When MoN4Sc3 [No. 217] (wavelength: 355, thickness: 2000, diameter: 80, bias: 5, gap: HSE06, bands: semilocal) is calculated with a photodiode's simulation (drift-diffusion, with HSE06's gap and AMSET on r2SCAN's bands), the photodiode quantum efficiency (QE) at 355 nm is 100 %.

When Ca3Te4Zn [No. 215] is calculated with a photodiode's simulation (drift-diffusion, with HSE06's gap and AMSET on r2SCAN's bands), the photodiode quantum efficiency (QE) at 355 nm is 100 %.